the gas-phase reaction Zr(nPr)4 → Zr(nPr)3 + nPr | PBE0-D3(BJ) | Zr-C distance to the leaving ligand in the reactant 2.227 Å | total Wiberg-Mayer bond order to the leaving ligand 0.86 | relaxed force constant of the bond that breaks 169 N/m | Bader charge on the leaving ligand in the reactant -0.55 e | electronic dissociation energy to unrelaxed fragments 343 kJ/mol
perovskite SrTiO3:Hf (4 Hf_Ti per 8 f.u.), stress-free SQS, single configuration, sp. gr. Cc, pseudocubic c ≥ b ≥ a | DFT-PBEsol (remark: the same calculation in PBEsol on the r2SCAN+rVV10 structure missed its lab check) | optical permittivity along a 5.11 | optical permittivity along b 5.07 | optical permittivity along c 5.07